[LDA] L12 Fe₃Ge, (111) slab, 10.5 Å thick film: D(E) averaged from about 0.2 eV below to about 0.2 eV above EF = 0.723 states/eV per atom, spin polarization near EF = -40.04 %, max. atomic spin moment ms = 2.485 μB
[PBEsol] MoGeSi in I4mm, no. 107, (110) slab, 4.6 Å thick film: D(E) averaged from about 0.2 eV below to about 0.2 eV above EF = 0.726 states/eV per atom
[PW91] AuCu3-type ScIn₃, (111) slab, 10.3 Å thick film: D(E) averaged from about 0.2 eV below to about 0.2 eV above EF = 0.540 states/eV per atom
[PBEsol] GeSb₂Te₄ in R-3m, no. 166 (remark: doubtful): D(E) averaged from about 0.2 eV below to about 0.2 eV above EF = 0.328 states/eV per atom
[BLYP] Pb, (001) slab, ca. 7 Å thick: D(E) averaged from about 0.2 eV below to about 0.2 eV above EF = 0.765 states/eV per atom
[PBE] W2MoN3 in P-6m2: D(E) averaged from about 0.2 eV below to about 0.2 eV above EF = 0.546 states/eV per atom
[PBEsol] Hf2CN in P-3m1: D(E) averaged from about 0.2 eV below to about 0.2 eV above EF = 0.292 states/eV per atom, mean magnitude of the group velocity on the Fermi surface = 5.504 10⁵ m/s
[LDA] MoReSe₄ in Cm, no. 8, free-standing 2D crystal, 1 layer thick: D(E) averaged from about 0.2 eV below to about 0.2 eV above EF = 0.430 states/eV per atom
[r2SCAN] TiCoSi in Pnma, no. 62, (100) slab, 6.1 Å thick film: D(E) averaged from about 0.2 eV below to about 0.2 eV above EF = 0.850 states/eV per atom
[LDA] NiFe, (001) slab, parent-cubic {110} orientation, with a thickness of about 9 Å: D(E) averaged from about 0.2 eV below to about 0.2 eV above EF = 1.156 states/eV per atom, spin polarization near EF = -57.99 %, max. atomic spin moment ms = 2.879 μB
[PBEsol] Bi3Sb in Cm, (010) surface, 4.5 Å film: D(E) averaged from about 0.2 eV below to about 0.2 eV above EF = 0.335 states/eV per atom
[PBE+D3(BJ)] NbS₂ in R-3m, no. 166, free-standing 2D crystal, 1 layer thick: D(E) averaged from about 0.2 eV below to about 0.2 eV above EF = 0.597 states/eV per atom
[r2SCAN] Fe, (001) slab, thickness ≈ 14 Å, Co substituted for the outermost Fe: D(E) averaged from about 0.2 eV below to about 0.2 eV above EF = 0.779 states/eV per atom, spin polarization near EF = -67.66 %, max. atomic spin moment ms = 2.740 μB
[PBE] Ba2InBi in Amm2, (010) surface, 10.6 Å film: D(E) averaged from about 0.2 eV below to about 0.2 eV above EF = 1.019 states/eV per atom
[r2SCAN] ullmannite-type NiSbSe, (001) slab, 6.0 Å thick film: D(E) averaged from about 0.2 eV below to about 0.2 eV above EF = 0.731 states/eV per atom
[PBE] Y₂AlSi₂ in Immm, no. 71: D(E) averaged from about 0.2 eV below to about 0.2 eV above EF = 0.485 states/eV per atom
[r2SCAN] hcp Ru, (0001) slab, 8.6 Å thick film: D(E) averaged from about 0.2 eV below to about 0.2 eV above EF = 1.228 states/eV per atom
[LDA] Hf₃SnSe₈ in P-3m1, no. 164, free-standing 2D crystal, 1 layer thick: D(E) averaged from about 0.2 eV below to about 0.2 eV above EF = 0.149 states/eV per atom
[PBE] TaN, (11-20) slab, thickness ≈ 10 Å, V substituted for the outermost Ta: D(E) averaged from about 0.2 eV below to about 0.2 eV above EF = 0.275 states/eV per atom, spin polarization near EF = -0.38 %
[PBEsol] PdNiSi₂ in P2₁, no. 4, (100) slab, 9.0 Å thick film: D(E) averaged from about 0.2 eV below to about 0.2 eV above EF = 0.371 states/eV per atom
[r2SCAN] ZrNbCN in R3m, no. 160, (11-20) slab, 9.6 Å thick film (remark: doubtful): D(E) averaged from about 0.2 eV below to about 0.2 eV above EF = 0.263 states/eV per atom
[PBE] InScNBi in P3m1, no. 156: D(E) averaged from about 0.2 eV below to about 0.2 eV above EF = 0.426 states/eV per atom, mean magnitude of the group velocity on the Fermi surface = 4.141 10⁵ m/s
[optB88-vdW] Ta₂C in Fd-3m, no. 227, (001) slab, 8.8 Å thick film: D(E) averaged from about 0.2 eV below to about 0.2 eV above EF = 0.688 states/eV per atom
[LDA] VPtSSe₃ in Pm, no. 6, free-standing 2D crystal, 1 layer thick: D(E) averaged from about 0.2 eV below to about 0.2 eV above EF = 0.559 states/eV per atom, spin polarization near EF = 44.45 %, max. atomic spin moment ms = 0.814 μB